Computed values

| crystal | symmetry | theory | calculated VBM–CBM gap [eV] | experiment |
|---|---|---|---|---|
| SnB$_{4}$O$_{7}$ | Pmn2$_{1}$, no. 31 | G0W0 with spin-orbit coupling | 5.90 | - |
| Cs2Cd3Te4 | Ibam | HSE06 | 2.49 | band gap 2.45 eV (direct) |
| Al$_{3}$H$_{6}$B$_{2}$C$_{3}$P$_{5}$O$_{20}$ | P2$_{1}$, no. 4 | HSE06 | 6.72 | - |
| Cu3PS4 | Pmn21 | DD-r2SCANH with spin-orbit coupling | 2.17 | - |
| ZnO | F-43m | HSE06 | 2.38 | band gap 3.27 eV (zinc blende) |
| Cs$_{2}$NiTe$_{3}$ | Cmcm, no. 63 | r2SCAN+rVV10 | 0.29 | - |
| Ti$_{2}$FeSi$_{2}$ | C2/m, no. 12 | r²SCAN | 0.00 | - |
| Rb2HgH4 | Cmcm | r2SCANh | 4.17 | - |